- L12 MnPt<sub>3</sub>, at 6 GPa: PBEsol lowest zone-center optical phonon frequency (negative if imaginary) 131.5 cm-1